Simulation summary

We ran PET-OMat-S (machine-learned potential) on a neutral Mn-on-Fe antisite (site 2 of 2) in MnFe3N4 (I-42m) (32-atom cell, from the pure elements) and found that its E_form is -0.40 eV.

We ran MS-PBEl on neutral antisite Mo on the W sublattice (next to 8 W) in Mo2W5Ta (#139) (32-atom simulation cell, with respect to the elemental phases) (remark: doubtful: it includes the strain energy of another functional's geometry) and found that its E_form is 0.01 eV.